Computed values

* alpha-quartz SiO$_2$, Si-site B complexed with a Na interstitial, charge +1, spin 1/2, about C1 symmetry, nucleus: Si with 4 O at 1.61 to 1.62 Å, 3.82 Å from the atom with the most spin: DD-PBE0 on HSE06 geometries (remark: not fully relaxed) ∫(ρ↑ − ρ↓) dV over the atom's Voronoi cell 0.001 electrons
* Cu (No. 225), Co randomly substituted for Cu, 2.9 defects per 100 lattice sites, initialized ferromagnetically: LDA on PBEsol geometries (remark: a cell was relaxed with other moments than it ended with) N(E$_F$) 0.35 states/(eV atom)
* interstitial H in the near-interface region of the Al$_2$SiO$_5$/GaN(0001) system, a-Al$_2$SiO$_5$/GaN(0001) (Ga face) interface 1, 1.8 Å into the a-Al$_2$SiO$_5$, 1 O bonded at q = +1, 1 Si bonded at q = -1: TASK (remark: one site in one model; includes a wider rearrangement of the stack; the H stays a proton, with its electrons on the stack's own atoms; not converged with the cell's size; its depth differs with its charge; the same calculation in HSE06 missed its lab check) disproportionation energy U_eff for 2 D^q → D^(q+1) + D^(q−1), q = 0 -3.58 eV
* hydrogen interstitial (H_i) in the vicinity of the Si(001)–SiO$_2$ interface (structural model 2), 1.3 Å from interface 1 into the Si, q = +1: bonded to 2 Si, q = -1: bonded to 1 Si: HSE (remark: one site in one model; shallow levels aren't counted) equilibrium trap charge state with E$_F$ at E$_v$ of Si 1 e, stable charge state with the Fermi level at the conduction band minimum of Si -1 e
* otherwise clean 2×4-reconstructed GaP(001) with mixed (heteronuclear) dimers, reaction PH3(g) + Cl* → PH2* + HCl(g) (exchange with a surface group; the molecule's H atom bonds to the surface group's Cl atom, and the rest of the molecule stays on the surface) at a surface Ga atom, hydrogen attached to an adjacent phosphorus atom, in-plane cell area 2.36 nm²: HSE06-D3(BJ)//r2SCAN+rVV10 (remark: not checked against measurements) E$_{ads}$ before reaction (negative = bound) -0.84 eV, energy of the separated products relative to the separated reactants 0.55 eV, energy change on going from infinitely separated reactants to surface-bound products, before any desorb 0.27 eV, desorption energy of the gas-phase product 0.28 eV
* Nb2N (P-31m), Cr migration by the vacancy mechanism, on Nb's site, paired with a vacancy of Nb, rich limits set by the pure elements or spontaneous vacancies, ignoring other compounds: RPBE on r2SCAN geometries (remark: the same calculation in r2SCAN missed its lab check; diffusion in real samples may be far faster) E$_a$ for diffusion, equilibrium c$_v$, Nb-rich 5.05 eV, E$_a$ for diffusion, equilibrium c$_v$, N-rich 3.83 eV
* Ta$_2$Si (No. 140), freestanding 0.78-nm-thick (101)-oriented thin film, atomic layers: 12, termination: Ta on Si (both faces), unrelaxed first interlayer spacing: 0.34 Å, temperature: 300 K, current direction: [1$\bar{1}$$\bar{1}$]: PBEsol on rescaled r2SCAN geometries (remark: not checked against measurements) G$_{ball}$/W 4.60 G₀/nm, ballistic conductance per unit cross-sectional area 0.457 ×10¹⁵ S/m², bulk-normalized ballistic conductance per area 1.03, electrical conductivity normalized to the bulk value for the same constant relaxation time 0.556
* c-In$_2$O$_3$, In-site Mg complexed with O-site N, charge +2, spin 1, on the In site with 6 O at a mean 2.19 Å, about C1 symmetry, nucleus: In with 5 O at 2.09 to 2.19 Å and 1 N at 2.55 Å, 2.55 Å from the atom with the most spin: HSE C$_Q$(¹¹⁵In) 283 MHz, asymmetry parameter η 0.13, ∫(ρ↑ − ρ↓) dV over the atom's Voronoi cell 0.016 electrons, PAW-sphere s spin population of the atom -0.001 electrons, local p-channel spin population (PAW-sphere projection) 0.005 electrons, d-projected spin magnetization within the atom's PAW sphere 0.008 electrons
* m-ZrO$_2$, Zr-site Pb, N↑ − N↓ equivalent to 1 μB at q = +1 and 0 μB at q = 0: DD-r2SCAN (remark: the host itself traps this carrier about as well) (+/0) thermodynamic transition level above the valence band edge 0.68 eV, donor ionization energy (+/0) 5.33 eV
* InGaZnO$_4$ in a low-density amorphous state at 4.75 g/cm³, O atom (bonded to 3 Ga; 2.75 Å from the defect) at an O vacancy (charge 0; the missing O was bonded to 2 In and 1 Ga; nearest metals In at 1.5 Å, Ga at 1.7 Å, Zn at 2.5 Å, In at 2.7 Å and Ga at 3.0 Å): HSE06 on r2SCAN geometries (remark: such values missed their lab check; a learned potential made the glass; includes a lasting rearrangement of the glass) C_Q(¹⁷O) 5.57 MHz
* cubic Y$_2$O$_3$ (No. 206), H interstitial complexed with a H interstitial, charge -1, spin 1/2, about C3 symmetry, nucleus: H with 4 Y at 2.31 Å and 6 O at 2.54 to 2.59 Å, part of the defect, 4.17 Å from the atom with the most spin: r2SCAN on HSE06 geometries (remark: this charge is never the stable one) A$_{iso}$(¹H) 0.42 MHz, T(¹H) (A∥ = A$_{iso}$ + 2T) 0.84 MHz, ∫(ρ↑ − ρ↓) dV over the atom's Voronoi cell 0.000 electrons
* H$_2$O$_2$* dissociation to 2 OH* on the Mo(110) surface covered with 4.5 N(CH$_3$)$_2$ per nm², periodic surface cell of 1.12 square nanometres: optB88-vdW//rev-vdW-DF2 (remark: not checked against measurements) surface reaction energy ΔE, each adsorbate in its own cell -5.16 eV